{"formula": "Hf2(CN2)N2", "sg": "P-3m1", "case": "interstitial Li, in equilibrium with the phases into which the crystal would decompose", "xc": "r²SCAN with HSE06 band edges", "remark": "further charges may be stable", "formation energy with Fermi level in mid gap [eV]": 1.56}
{"formula": "Mg2BrCl3", "sg": "R-3m", "case": "Br on Cl's site, in the growth that favours it most", "xc": "r²SCAN+rVV10 with HSE06 band edges", "formation energy with Fermi level in mid gap [eV]": 0.00}
{"formula": "RbSb2", "sg": "C2/m, no. 12", "case": "Te on the Sb site, most favourable growth environment for this defect, position 4i, (x, y, z) = (0.43, 0, 0.18)", "xc": "r²SCAN+rVV10 with HSE06 band edges", "formation energy with Fermi level in mid gap [eV]": 1.10}
{"formula": "ordered In0.5Ga0.5N", "sg": "Pmc2_1, no. 26", "case": "O on the N site, 2b lattice site, (x, y, z) = (0.5, 0.36, 0.14), host decomposition phases as chemical reservoirs", "xc": "r²SCAN with HSE06 band edges", "formation energy with Fermi level in mid gap [eV]": -0.53}